optB86b-vdW predicts that a bilayer of GaSe-type Ga2SeTe (Te-Ga-Ga-Se from the bottom) on SnSe2 in AbC AbbA stacking (sites lettered from the bottom, anions in capitals, strained to a common lattice) (remark: not checked against measurements; rough, as the gap is nearly or fully closed) has a valence band maximum relative to the vacuum above of -5.383 eV and a conduction band minimum relative to the vacuum above of -5.385 eV.
r²SCAN ΔSCF gives the Mg-Zr pair (Mg<sub>Al</sub>–Zr<sub>Al</sub>) in aluminum nitride (AlN) (charge 0, atom: Zr with 5 N at 1.99 to 2.90 Å, part of the defect) (remark: such values missed their lab check, which had only other elements) a core-level Zr 3d binding-energy shift (relative to Zr on Al's site at charge +1) of -0.64 eV, an initial-state part of the Zr 3d shift (relative to Zr on Al's site at charge +1) of -0.63 eV and a final-state (screening) part of the Zr 3d shift (relative to Zr on Al's site at charge +1) of -0.01 eV.